{"compound": "Y4Rh2Au", "space_group": "R-3m, No. 166", "system": "(10-11) face, 8.2-Å-thick slab", "method": "optB88-vdW", "remark": "doubtful: it includes the strain energy of another functional's geometry", "surface energy [J/m²]": 1.4}
{"compound": "Sn5Se4", "space_group": "P21/c, No. 14", "system": "neutral missing Se atom (site 1 of 2), 36-atom supercell, Sn-rich conditions", "method": "HSE", "remark": "doubtful: it includes the strain energy of another functional's geometry", "defect formation energy [eV]": 0.8}